DFT results

crystal & case & theory & remark & trap energy E$_{T}$ − E$_{V}$ for the +2/+1 transition, with respect to the a-HfO$_{2}$ valence band [eV] \\
\hline
oxygen vacancy with incorporated hydrogen near the interface between amorphous HfO$_{2}$ and the amorphous Al$_{2}$O$_{3}$ beneath it & 0.1 Å from interface 1 on the amorphous Al$_{2}$O$_{3}$ side & HISS & one site in one model; a metastable level in HSE06; the passivant doesn't stay bonded at the defect; a nearby site is lower; a lower state of another sort isn't counted; includes a wider rearrangement of the stack; the same calculation in HSE06 missed its lab check & 2.43 \\